c-Si, substitutional Fe dopant, charge +1, spin 3/2, about Cs symmetry, nucleus: Fe with 4 Si at 2.36 to 2.43 Å, part of the defect and with the most spin
functional: HSE06
remark: not fully relaxed; may be spin-contaminated; not a gapped ground state in this method; sensitive to the k-mesh
Voronoi atomic spin population ρ: 3.074 electrons
site-projected net spin of s character (PAW sphere): 0.031 electrons
net p-electron spin within the atom's projector augmented-wave sphere: -0.004 electrons
integrated d spin density inside the atomic PAW sphere: 2.929 electrons